Simulation summary

| crystal | space group | theory | calculated band gap E$_{g}$ [eV] |
|---|---|---|---|
| Ga$_{8}$BiAs$_{7}$ | F$\bar{4}$3m | HSE06 | 0.65 |